Crystal & Space group & Case & Method & Remark & CBM effective mass [m0] & experiment \\
\hline
Sn$_2$CdMgO$_6$ & R3, No. 146 & - & PBE & - & 0.22 & - \\
Ge$_4$SSe$_2$Te & Pm, No. 6 & biaxial ε$_∥$ = +2%, (001) plane & r2SCAN & - & 0.25 & - \\
B6N5As & R32 & - & LDA & doubtful & 0.73 & - \\
Zn$_4$MgO$_5$ & R3m, No. 160 & biaxial ε$_∥$ = -1%, (10$\bar{1}$0) plane & PBEsol & - & 0.17 & - \\
YSnSbS4 & - & sheet & PBEsol & doubtful: differences from other cells or methods may come from unequal k-meshes, smearings or other settings & 1.10 & - \\
Zr$_2$HfBa$_3$O$_9$ & P4/mmm, No. 123 & - & r2SCAN & - & 0.53 & - \\
CsO & Immm, No. 71 & uniaxially strained by +3% along [001] & PBEsol & - & 0.59 & - \\
Al$_4$PSb$_3$ & Pmm2, No. 25 & biaxial ε$_∥$ = +2%, (001) plane & r2SCAN & - & 0.27 & - \\
SnPb$_2$O$_4$ & P4$_2$/mbc, No. 135 & under 2 GPa & PBE & - & 0.31 & - \\
Li2ZrF6 & P-31m & +1% biaxial strain in the (0001) plane & LDA & doubtful & 4.31 & - \\
Ta$_2$S$_5$ & Pbam, No. 55 & - & LDA & - & 0.43 & - \\
Al$_3$YN$_4$ & C2/m, No. 12 & - & PBEsol & doubtful & 0.34 & - \\
Ag$_2$Cs$_2$SiGeO$_6$ & C2, No. 5 & - & PBEsol & - & 0.42 & - \\
C40 CrSi$_2$ & - & uniaxially strained by +2.4% along [0001] & revPBE & - & 0.80 & unstrained CrSi2 (C40, P6222): electron mass 20.2 m_e (density-of-states) \\
Ti$_3$Sr$_2$BaO$_9$ & P$\bar{3}$m1, No. 164 & +2.25% (0001) biaxial strain, out-of-plane dimension fixed & r2SCAN & doubtful: the result may have an error that comes from the set-up or the analysis & 0.65 & - \\
Al$_4$P$_3$As & Amm2, No. 38 & - & WC & - & 0.30 & - \\
Ca2ZrSnO6 & Amm2 & - & PBE & - & 0.41 & - \\
Si2O3H2 & R-3 & - & rev-vdW-DF2 & - & 1.25 & - \\
Cd$_5$Mg$_3$O$_8$ & Pm, No. 6 & - & mBJ & - & 0.40 & - \\
AlGe$_2$TaO$_6$ & Fm$\bar{3}$m, No. 225 & under 7.5 GPa & LDA & - & 0.27 & - \\
alpha-cristobalite SiO2 & P41212 & - & PBEsol+D3(BJ) & - & 0.54 & SiO2 (amorphous): electron mass 0.5 m_e (film, tunnelling effective mass, thermally grown thin oxide, Fowler-Nordheim tunnelling) \\
GaLiF$_4$ & R$\bar{3}$m, No. 166 & - & PBE & - & 0.59 & - \\
AgKTe & P4/nmm, No. 129 & - & RPBE & - & 0.16 & - \\
K$_2$Se$_3$ & Cmc2$_1$, No. 36 & biaxial ε$_∥$ = -3%, (010) plane & LDA & doubtful & 0.56 & - \\